Computed values

Q: What does r²SCAN give for Y2Rh2Cd (P4/mbm)?
A: The formation enthalpy is -0.72 eV per atom.

Q: What does r²SCAN give for Ge3Te2Se (P3m1, trigonal)?
A: The formation enthalpy is -0.07 eV per atom.

Task: estimate the r²SCAN result for Y3ONSe2 (C2/m).
Answer: formation enthalpy -2.58 eV per atom

Task: estimate the r2SCAN+rVV10 result for Hg2HfCl6 (I-4, tetragonal).
Answer: formation enthalpy -1.46 eV per atom

Task: estimate the r²SCAN result for NaPd2Sb (Fm-3m, cubic).
Answer: formation enthalpy -0.41 eV per atom

Task: estimate the PBEsol result for Mg4Pt4Ag2Ge5 (I-4, tetragonal).
Answer: formation enthalpy -0.37 eV per atom

Task: estimate the HSE06+D3 result for WMoS4 (P-6m2).
Answer: formation enthalpy -0.90 eV per atom

Q: What does r²SCAN give for Lu4NiGa12 (Im-3m, cubic)?
A: The formation enthalpy is -0.54 eV per atom.

Task: estimate the r²SCAN result for TbSc4S5 (R-3m, rhombohedral).
Answer: formation enthalpy -2.14 eV per atom

Q: What does r²SCAN give for YSn3Te4 (Pm-3m, cubic)?
A: The formation enthalpy is -0.54 eV per atom.

Q: What does r2SCAN+rVV10 give for LiGeSbTe3 (Cc)?
A: The formation enthalpy is -0.35 eV per atom.

Task: estimate the r²SCAN result for KBiMo2O8 (I222, orthorhombic).
Answer: formation enthalpy -2.05 eV per atom